First-principles data

HSE06 predicts that ordered MgZr₀.₅Ti₀.₅O₃ (P2₁/c) (remark: doubtful: the cell and its end members may not have kept one structure) has a mixing enthalpy with respect to Pnma MgTiO₃ and Pnma MgZrO₃ of 13.11 meV per atom.